First-principles data

Compound	Case	Functional	Remark	Vacuum level shift ΔE$_{vac}$ on coating, excluding band bending [eV]
clean rutile TiO$_2$(110) slab	ordered monolayer of the sulfonic acid C18H38O3S (R-SO3H → RSO3* + H*, R = octadecyl, H* on a surface anion), grafting density 3.49 molecules/nm², 2 per simulation cell	BEEF-vdW on rev-vdW-DF2 geometries	this kind of calculation missed its lab check; sensitive to the slab's thickness; such changes were mostly too negative	-0.59